First-principles data

Calculations on scandium tantalate (space group #7) (+2% biaxial (010) strain at constant perpendicular cell length) with DFT (r2SCAN) yield a mean in-plane normal stress in the tension-positive convention of 5.491 GPa.
Calculations on Ga$_3$AsSb$_2$ (space group #119) ((001)-plane biaxial strain: +3%) with DFT (PBEsol) yield a mean in-plane normal stress in the tension-positive convention of 2.406 GPa.
Calculations on GeSi$_2$N$_4$ (space group #11) ((001)-plane biaxial strain: -3%) with DFT (PBEsol) yield a mean in-plane normal stress in the tension-positive convention of -13.33 GPa.
With DFT (LDA), we obtain for wurtzite MgTe (space group P63mc) (+2.4% biaxial strain in the (0001) plane) a mean in-plane normal stress in the tension-positive convention of 1.509 GPa.
Calculations on HfTiO4 (space group P-421m) (-2.4% biaxial strain in the (110) plane) with DFT (PBE) yield a mean in-plane normal stress in the tension-positive convention of -14.93 GPa.
Calculations on Ge$_2$Ga$_2$Te$_5$ (space group #164) (+2% biaxial (0001) strain at constant perpendicular cell length) with rev-vdW-DF2 yield a mean in-plane normal stress in the tension-positive convention of 1.837 GPa.
With DFT (PBE), we obtain for GeSiN$_2$O (space group #8) (-2.25% biaxial (001) strain at constant perpendicular cell length) a mean in-plane normal stress in the tension-positive convention of -6.330 GPa.
With DFT (PBEsol), we obtain for ScInAl$_2$O$_6$ (space group #146) (+2% biaxial (10-10) strain at constant perpendicular cell length) a mean in-plane normal stress in the tension-positive convention of 7.604 GPa.
Calculations on orthorhombic magnesium germanium nitride ((001)-plane biaxial strain: -1.5%) with DFT (PBEsol) yield a mean in-plane normal stress in the tension-positive convention of -5.337 GPa.
With DFT (PBEsol), we obtain for platinum dibismuthide (space group #157) ((0001)-plane biaxial strain: -4.5%) a mean in-plane normal stress in the tension-positive convention of -5.521 GPa.
With DFT (PBE), we obtain for Ge4Si (space group Imma) (-2.25% biaxial strain in the (010) plane, other dimensions held) a mean in-plane normal stress in the tension-positive convention of -4.197 GPa.
With DFT (r2SCAN), we obtain for PdAu2In3 (space group Cmmm) (-1% biaxial strain in the (100) plane) a mean in-plane normal stress in the tension-positive convention of -1.101 GPa.